Simulation summary

RhCo2Ni [Pmm2], +0.75% biaxial strain in the (001) plane | PBEsol+DMFT | computed E_gap 0.00 eV
Lu₃CuSiSe₇ [P6₃, No. 173], on the lattice of La3CuSiSe7 | PBE0 | computed E_gap 3.47 eV